{"formula": "reduced-density amorphous InGaZnO4 (ρ = 5.53 g cm⁻³)", "case": "O atom (bonded to 1 In, 2 Ga and 1 Zn at 1.87 to 2.22 Å), defect-free, melt-quenched sample 1", "xc": "r2SCAN meta-GGA", "remark": "such values missed their lab check; a learned potential made the glass", "¹⁷O quadrupole coupling C_Q (eQV_zz/h) [MHz]": -2.66, "ηQ": 0.86}